Calculated properties

We ran RPBE ΔSCF on r²SCAN+rVV10 geometries on a surface Ru atom (bonded to 4 H and 9 Ru; 0.1 Å above the adsorbate-free surface's top heavy atom) beside intact adsorbed O3 on Ru(0001) with 1 ML of H in fcc sites (θ = 0.99 nm⁻²) (remark: at best metastable, as a reacted form is lower; a bond of the surface opens) and found that its Ru 3d5/2 XPS peak position on a Fermi-referenced binding-energy scale calibrated with one measured line is 279.99 eV and its Ru 3d5/2 relative binding energy (substrate line set to zero) is -0.01 eV. When a surface Ru atom (bonded to H, 6 Al and 4 Ru, and to Si of the adsorbate; 0.1 Å above the adsorbate-free surface's top heavy atom) beside reacted SiH2I2 (split into SiH (on Ru), H (on Ru), I (on Ru) and I (on Al and Ru)) on pristine RuAl(110) (θ = 1.00 nm⁻²) is calculated with PBEsol ΔSCF on r²SCAN+rVV10 geometries (remark: its lab check passed, but had no case like this; its calibration, in a metal, may not carry over; other products may be lower), the Ru 3d5/2 XPS peak position on a Fermi-referenced binding-energy scale calibrated with one measured line is 279.02 eV.